{"compound": "O vacancy with added H near the amorphous HfO2/amorphous Al2O3 interface", "system": "1.9 Å into the amorphous Al2O3 from interface 1", "method": "r2SCAN", "remark": "one site in one model; a lower structure may be missing; the passivant doesn't stay bonded at the defect; not checked against measurements", "energy to release H to an interstitial site 4.6 Å into amorphous Al2O3, Fermi level at the VBM of amorphous HfO2 [eV]": 0.39}